Calculated properties

Within optB88-vdW, Ba2Sc4HfZrO12 in Pm is found to have a calculated band gap of 3.35 eV.